Crystal  System  Functional  Remark  Mayer bond index for the Ru-N bond formed in the product
gas-phase reaction Ru(dmbd)(CO)2 + SiH3NHSiH3 → RuH(N(SiH3)2)(dmbd)(CO)2  second reactant: a molecular model of an imide bridge; surface modeled: silicon nitride; dmbd: 2,3-dimethylbutadiene  ωB97X-D3(BJ)  the new group bends back onto the metal, which a surface may not allow; an atom bridges the metal and another atom in the product  0.40